Calculated properties

formula & space group & system & theory & remark & result \\
\hline
C2 Ta1 Zr1 & P4/mmm & (110) surface plane, 4.6-Å-thick slab & GGA-PBEsol & doubtful: it includes the strain energy of another functional's geometry & surface energy γ 2.01 J/m² \\
MoSi2-type Hf2Cu & I4/mmm & - & r2SCAN+rVV10 & - & DOS within ~0.2 eV of EF 0.450 states/eV per atom; average vF 4.244 10⁵ m/s \\
ordered Ga0.2Al0.8P & Imm2 & neutral phosphorus-on-aluminum antisite (site 2 of 2), 30-atom supercell, referenced to the pure elements & WC & doubtful: it includes the strain energy of another functional's geometry & defect formation energy 2.91 eV \\
AsSbSe2Te & R3m & sheet, 1 layer & PET-OMat-S+D3(BJ) (machine-learned potential) & - & cleavage energy 0.39 J/m² \\
TiO2 (titanium dioxide) & - & (110)-oriented film, thickness ~8 Å, S replacing the outermost O atoms & RPBE & - & workfunction 4.76 eV \\
ordered Zr0.75Ti0.25Ga0.25Al0.75 & Pm & - & GGA-PBE & - & atomic volume 18.5 Å^3/atom \\
Al3 N1 P2 & P3m1 & neutral aluminum monovacancy (next to 3 N and 1 P), supercell of 24 atoms & MS2 & doubtful: the moment doesn't fit the electron count, so bands are partly filled on this k-mesh & computed largest energy gap near the Fermi level 0.868 eV; computed occupied-unoccupied gap 0.000 eV \\
Co1 Cu2 S4 & Imma & - & TPSS & doubtful: it includes the strain energy of another functional's geometry & formation energy referenced to the Fd-3m phases of Co3S4 and Cu3S4 -73.64 meV per atom \\